Computed values

When a (110) slab of In₃Hf₅ (space group P4/mmm, tetragonal) (8.7 Å thick layer) is calculated with PBEsol, the density of states within about 0.2 eV of the Fermi energy is 1.085 states/eV per atom.